When AuGaS2 in Ibam is calculated with HSE06+D3, the Hill-averaged shear modulus G_H is 14.99 GPa, the isotropic Young's modulus in the Voigt–Reuss–Hill (VRH) scheme is 37.49 GPa and the ν_VRH is 0.251.

When VFeCo₄B₈ in C2/m is calculated with PET-OMat-S (machine-learned potential), the v_t (polycrystal) is 4.670 km s⁻¹ and the elastic Debye temperature θ_D is 783.4 K.

We ran GGA-PBEsol on As-site S (S_As) (next to 1 Al and 3 Ga) in GaAl₅As₃Sb₃ in P3m1 (site fraction 1/12) and found that its theoretical E_gap (HOMO-LUMO) is 0.000 eV.

When a neutral In-on-Zn antisite defect (In_Zn) (5-fold site) in Ba₂AgZn₃In₄ in P4̄m2 (calculated in a cell of 30 atoms) is calculated with GGA-PBEsol, the electronic density of states near the Fermi level (within about 0.4 eV) is 0.511 states/eV per atom.

When FeNiTe in P3̄m1 is calculated with PBEsol+DMFT, the largest local d moment surviving at long times in the paramagnet is 2.389 μ_B and the largest instantaneous d-electron local moment is 2.651 μ_B.

When Mn3Fe9Co2Ni in Cm is calculated with HSE (remark: doubtful: it includes the strain energy of another functional's geometry), the energy of mixing ΔE_mix (reference states: MnFe₃Ni and MnFe₃Co, both in space group R3m) is -69.90 meV/atom.

When Ca-site Bi (Bi_Ca) in orthorhombic CaTiO₃ (12.5% Bi-doped) is calculated with r2SCAN+rVV10 (remark: doubtful), the net spin magnetic moment per cell is 0.420 μ_B and the largest on-site spin moment is 0.051 μ_B.

When Si substituting for Al (site 2 of 3) in Ga2Al3N2P3 in P1 (1 in 9) is calculated with r²SCAN, the cell length a is 3.544 angstrom, the length of lattice vector b is 4.883 angstrom, the unit-cell edge length c is 9.594 angstrom, the average distance from the dopant site to its nearest neighbor is 1.796 angstrom and the ΔV/V (per-atom volumes) is -1.076 %.

When In₆GaP₃As₄ in R3m is calculated with MACE-MPA-0+D3(BJ) (machine-learned potential), the formation energy per atom is -0.19 eV atom⁻¹.

We ran r²SCAN on a neutral missing Sn atom (V_Sn) (site 3 of 6) in ordered Sn₀.₆Ge₀.₂Si₀.₂ in Cm (30-atom simulation cell, with respect to the elemental phases) (remark: doubtful) and found that its defect formation enthalpy ΔH_f is 2.55 eV.

We ran rev-vdW-DF2 on a neutral missing vanadium atom (Va_V) in NbV₂C₂ in R3̄m (35-atom simulation cell, with respect to the elemental phases) (remark: doubtful: it includes the strain energy of another functional's geometry) and found that its defect formation enthalpy ΔH_f is 4.02 eV.

When Mn₃Rh₂Se₈ in C2/m is calculated with HSE (remark: not the ground state), the net magnetic moment μ is 0.85 Bohr magnetons per atom.